Calculated properties

HfTaC₂ (Pmmn) / TM (remark: doubtful: it includes the strain energy of another functional's geometry) / energy of formation: -0.93 eV/atom
NiCu₃ (Pmmm) / HSE06 hybrid DFT (remark: doubtful: it includes the strain energy of another functional's geometry) / energy of formation: 0.07 eV/atom